DFT results

| Formula | System | Theory | Remark | Minimum energy thermochemically required for the reaction at 0 K [eV] |
|---|---|---|---|---|
| F-atom loss on electron ionization of gaseous SF₄ (products: SF₃⁺ + F + 2 e⁻) | - | B2GP-PLYP-D3(BJ)//ωB97X-D3(BJ) | not checked against measurements | 12.26 |
| dissociative electron attachment to gas-phase CoOI yielding CoI⁻ + O | - | B2GP-PLYP-D3(BJ)//ωB97X-D3(BJ) | not checked against measurements; a ground state's spin is unsure | 3.06 |
| gas-phase ion-pair formation e⁻ + NsBu2 → CH3CHNCH(CH3)CH2CH3⁺ + C2H5⁻ + e⁻ | parent molecule: di-sec-butylaminyl radical | B2GP-PLYP-D3(BJ)//ωB97X-D3(BJ) | not checked against measurements | 9.41 |
| gas-phase dissociative ionization e⁻ + SbEt → Sb + C2H5⁺ + 2 e⁻ | - | B2GP-PLYP-D3(BJ)//ωB97X-D3(BJ) | not checked against measurements | 9.97 |
| the gas-phase dissociative electron attachment e⁻ + pyrazine → C4H3N2⁻ (SMILES [c]1cnccn1) + H | - | r²SCAN-D4//ωB97X-D3(BJ) | not checked against measurements | 3.39 |
| the gas-phase ion-pair formation e⁻ + BHMeCl → BHCl⁺ + CH3⁻ + e⁻ | - | B2GP-PLYP-D3(BJ)//ωB97X-D3(BJ) | not checked against measurements | 12.00 |
| dissociative electron attachment to gas-phase GaFCl yielding GaCl⁻ + F | - | r²SCAN-D4//ωB97X-D3(BJ) | not checked against measurements | 2.95 |
| dissociative electron attachment to gas-phase BOF yielding BO⁻ + F | - | B2GP-PLYP-D3(BJ)//ωB97X-D3(BJ) | not checked against measurements | 4.41 |
| the gas-phase dissociative electron attachment e⁻ + WClBr3 → WClBr2⁻ + Br | - | B2GP-PLYP-D3(BJ)//ωB97X-D3(BJ) | not checked against measurements | 1.54 |
| electron-induced dipolar dissociation of gaseous GeCl₂(C₂H₄) into Cl⁻ and GeCl(C₂H₄)⁺ | - | r²SCAN-D4//ωB97X-D3(BJ) | not checked against measurements | 7.23 |
| the gas-phase ion-pair formation e⁻ + AlMe2(NSi2H6) → AlMe(NSi2H6)⁺ (rearranged) + CH3⁻ + e⁻ | - | ωB97M-V//ωB97X-D3(BJ) | not checked against measurements | 9.62 |
| gas-phase dissociative electron attachment e⁻ + MoCl5(SMe) → MoCl5 + SMe⁻ | - | PBE0-D3(BJ)//ωB97X-D3(BJ) | not checked against measurements | -0.85 |
| gas-phase reaction e + CoH → H⁺ + Co + 2e | - | PBE0-D3(BJ)//ωB97X-D3(BJ) | not checked against measurements; the double hybrid and the other functionals disagree | 16.13 |
| dissociative electron attachment to gas-phase CHFCl₂ yielding F⁻ and CHCl₂ | - | PBE0-D3(BJ)//ωB97X-D3(BJ) | not checked against measurements | 1.26 |
| I-atom loss on electron ionization of gaseous GaHI₂ (products: GaHI⁺ + I + 2 e⁻) | - | r²SCAN-D4//ωB97X-D3(BJ) | not checked against measurements | 10.31 |
| gas-phase dissociative ionization e⁻ + ZnEt(NMe2) → Zn(NMe2)⁺ + C2H5 + 2 e⁻ | - | CCSD(T)//ωB97X-D3(BJ) | not checked against measurements | 10.49 |
| the gas-phase dissociative electron attachment e⁻ + GeMe3Cl → GeMe3⁻ + Cl | - | CCSD(T)//ωB97X-D3(BJ) | not checked against measurements | 3.24 |
| gas-phase EI fragmentation pathway Mo(C₂H₄)(CO) + e⁻ → [Mo(C₂H₄)]⁺ + CO + 2e⁻ | - | PBE0-D3(BJ)//ωB97X-D3(BJ) | not checked against measurements; a ground state's spin is unsure | 7.88 |
| gas-phase dissociative electron attachment e⁻ + Al(OMe)2 → Al(OMe) + OCH3⁻ | - | CCSD(T)//ωB97X-D3(BJ) | not checked against measurements | 1.19 |
| non-resonant production of the Mo⁺/Br⁻ ion pair by electron impact on gaseous MoBr | - | CCSD(T)//ωB97X-D3(BJ) | not checked against measurements | 6.98 |
| gas-phase reaction e + AlClI → AlI + Cl⁺ + 2e | - | r²SCAN-D4//ωB97X-D3(BJ) | not checked against measurements | 16.43 |
| the gas-phase ion-pair formation e⁻ + YCp2 → YCp⁺ + Cp⁻ + e⁻ | - | PBE0-D3(BJ)//ωB97X-D3(BJ) | not checked against measurements | 7.86 |
| gas-phase ion-pair formation e⁻ + Co(CO)2(NO)(CNMe) → Co(CO)2(CNMe)⁺ + NO⁻ + e⁻ | CNMe: methyl isocyanide | r²SCAN-D4//ωB97X-D3(BJ) | not checked against measurements | 8.99 |
| gas-phase dissociative ionization e⁻ + MoCp2Me → MoCpMe⁺ + Cp + 2 e⁻ | - | B2GP-PLYP-D3(BJ)//ωB97X-D3(BJ) | not checked against measurements | 10.62 |
| gas-phase dissociative electron attachment e⁻ + CuCl(SMe2) → Cu(SMe2) + Cl⁻ | - | PBE0-D3(BJ)//ωB97X-D3(BJ) | not checked against measurements | 1.37 |
| dissociative electron attachment to gas-phase SiHFBr₂ yielding H⁻ and SiFBr₂ | - | B2GP-PLYP-D3(BJ)//ωB97X-D3(BJ) | not checked against measurements | 3.28 |
| gas-phase dissociative ionization e⁻ + benzotriazole → C6H4N3 (SMILES c1ccc2c(c1)[N]N=N2) + H⁺ + 2 e⁻ | - | B2GP-PLYP-D3(BJ)//ωB97X-D3(BJ) | this method's mean absolute error is over its lab check's limit; spin-contaminated | 18.18 |
| gas-phase dissociative electron attachment e⁻ + GeH2(iPr) → GeH2⁻ + iPr | - | ωB97M-V//ωB97X-D3(BJ) | not checked against measurements | 0.78 |
| H⁻/SiH₂(thf) DEA channel (gas phase, SiH(thf) as the neutral fragment) | thf: tetrahydrofuran | PBE0-D3(BJ)//ωB97X-D3(BJ) | not checked against measurements | 2.56 |
| the gas-phase dissociative electron attachment e⁻ + GaBr3 → GaBr2⁻ + Br | - | ωB97M-V//ωB97X-D3(BJ) | not checked against measurements | 0.23 |
| gas-phase dissociative electron attachment e⁻ + AlH3(NHMe2) → AlH3⁻ + HNMe2 | - | r²SCAN-D4//ωB97X-D3(BJ) | not checked against measurements | 0.84 |
| gas-phase dissociative ionization e⁻ + Me2NNH2 → (CH3)2NNH⁺ + H + 2 e⁻ | parent molecule: 1,1-dimethylhydrazine | PBE0-D3(BJ)//ωB97X-D3(BJ) | - | 9.83 |